In₄Mg₆Ca [P6̄m2], neutral In vacancy (6-fold site), 33-atom host supercell / HSE06 hybrid DFT / mean density of states in a window of roughly ±0.4 eV centred on EF: 0.313 states/eV per atom
V₉Ta₄ [R3̄m], Mn substituting for vanadium (6-fold site), sublattice concentration 1/36 / HSE06 hybrid DFT (remark: doubtful: the cell isn't fully relaxed) / mean density of states in a window of roughly ±0.4 eV centred on EF: 0.710 states/eV per atom
Hf3NbPt4Ge4 [Pm] / r2SCAN meta-GGA / average distance from Hf to its 15 nearest neighbors: 3.066 Å / average distance from Nb to its 15 nearest neighbors: 3.058 Å
VTa₉Ge₆ [Amm2], neutral Ta vacancy (next to 6 Ge, 7 Ta and 1 V), 32-atom supercell, referenced to the pure elements / GGA-PBEsol / ΔEf: 0.95 eV
InPtZr₆ [Pm3̄], Hf substituting for Zr, sublattice concentration 1/24 / r2SCAN meta-GGA / unit-cell edge length a: 5.531 Å / ⟨d⟩ from the doped site to its 14 NNs: 3.204 Å / change in cell volume per atom: -0.131 %
ramsdellite TiO2 [Pnma], Ca substituting for Ti, 6.25% Ca / r2SCAN meta-GGA (remark: doubtful) / total spin magnetic moment of the cell: 2 μ_B
Ga2SeS [Cm], neutral Se vacancy (site 3 of 3), 36-atom cell / HSE06+D3(BJ) / computed largest energy gap near the Fermi level: 1.424 eV / computed gap between the highest occupied and lowest unoccupied levels: 1.424 eV
NbS2 [P-6m2], sheet, 1 layer / DFT-LDA / enthalpy of formation: -1.20 eV atom⁻¹
Rh₂La₃ [R3̄], Hf substituting for La (4-fold site), sublattice concentration 1/18 / HSE06 hybrid DFT / mean density of states in a window of roughly ±0.4 eV centred on EF: 0.649 states/eV per atom
In₈Te₃Se₄S [P3m1] / r2SCAN+D3(BJ) / unit-cell edge length a: 4.119 Å / lattice parameter c: 34.35 Å
AgZnRh₄Sc₂B [I4mm] / r2SCAN meta-GGA / K0: 167 GPa
Ga₂Ni₂Sr [P4/nmm], (1 0 0) surface, film thickness 6.3 Å / SevenNet-l3i5 (machine-learned potential) / E_surf: 0.69 J/m2
Re₂Mo₂S₅Te₃ [Pm], As substituting for S (site 4 of 5), sublattice concentration 1/10 / HSE06 hybrid DFT / mean density of states in a window of roughly ±0.4 eV centred on EF: 0.292 states/eV per atom
Al₆Ca₄O₁₃ [I4̄3m], Ag substituting for Ca, sublattice concentration 1/8 / r2SCAN meta-GGA / unit-cell edge length a: 8.792 Å / ⟨d⟩ from the doped site to its 4 NNs: 2.274 Å / change in cell volume per atom: -0.590 %
SnIrY [Pnma], Pt substituting for Ir, sublattice concentration 1/8 / r2SCAN meta-GGA / substitution energy: -0.77 eV
Cu₂Ag₃ [R3̄m] / r2SCAN+D4 / mean density of states in a window of roughly ±0.2 eV centred on EF: 0.264 states/eV per atom
InLa₂ [Pnma] / GGA-PBEsol / cell volume per atom: 31.1 Å³ per atom
CuMg₃O₄ [Pm3̄m] / WC (remark: doubtful: it includes the strain energy of another functional's geometry) / mixing enthalpy with respect to Fm3̄m MgO and Fm3̄m CuO: -23.65 meV/atom
AlHf₆As₂ [P6̄2m] / r2SCAN meta-GGA / cell volume per atom: 19.5 Å³ per atom
PtRu₅ [P6̄m2], (112̄0) surface, film thickness 4.1 Å / DFT-LDA / mean density of states in a window of roughly ±0.2 eV centred on EF: 1.544 states/eV per atom
Zn2InAl2 [I4/mmm] / r2SCAN meta-GGA / mean density of states in a window of roughly ±0.2 eV centred on EF: 0.240 states/eV per atom
MoZrSi [Pnma], (0 0 1) surface, film thickness 4.1 Å / HSE06 hybrid DFT / workfunction: 4.20 eV
ZrZn₂Ge₂ [Cmcm], (0 0 1) surface, film thickness 5.7 Å / r2SCAN+SOC (remark: doubtful: it includes the strain energy of another functional's geometry) / E_surf: 1.40 J/m2
Sn₂CeLi [Cmcm], (0 0 1) surface, film thickness 6.8 Å / PBEsol+SOC (remark: doubtful: the run may have ended in a false, metastable or unconverged electronic or spin state) / maximum atom-resolved spin moment: 0.654 μ_B / highest atom-resolved orbital moment mL in absolute value: 0.808 μ_B
SnAu₃Sc₄ [R3̄m], Ge substituting for Sn, sublattice concentration 1/4 / HSEsol / mean density of states in a window of roughly ±0.4 eV centred on EF: 0.429 states/eV per atom
CuNi₄CoWMo [I4mm] / PET-OMat-S (machine-learned potential) / Voigt–Reuss–Hill shear modulus: 59.86 GPa / Hill Young's modulus EH: 164.7 GPa / highest phonon frequency at q = 0 for the cell used in the calculation: 255.2 cm-1 / mixing enthalpy with respect to P4/mmm W₂CoNi₄Cu and P4/mmm Mo₂CoNi₄Cu: -2.549 meV/atom / Poisson's ratio from the Hill-averaged bulk and shear moduli: 0.375 / aggregate compressional wave velocity VP: 5.234 km s⁻¹
Al₂GaLa₅ [I4/mcm], neutral Al vacancy, 32-atom supercell, referenced to the pure elements / vdW-DF2 (remark: doubtful: it includes the strain energy of another functional's geometry) / ΔEf: 1.08 eV
HgCu₂SiS₂TeSe [P1] / GGA-PBEsol / mixing enthalpy with respect to C2 Cu₂HgSiS₂Se₂ and C2 Cu₂HgSiS₂Te₂: 6.140 meV/atom
Sr2SnS3 [C2/c] / GGA-PBEsol / frequency of the lowest Γ-point optical mode (negative values denote imaginary frequencies): 18.53 cm-1
Zn₈S₂TeSe₅ [Pm] / LC-ωPBE (remark: doubtful: it includes the strain energy of another functional's geometry) / mixing enthalpy with respect to R3m Zn₄STe₃ and R3m Zn₄SSe₃: 9.056 meV/atom
In₄NiPt₂ [R3̄m], (101̄1) surface, film thickness 7.2 Å / PET-OMat-S (machine-learned potential) / E_surf: 0.65 J/m2
AlTi₅Sb₂ [I4/mcm], (1 0 1) surface, film thickness 6.9 Å / BEEF-vdW / workfunction: 3.97 eV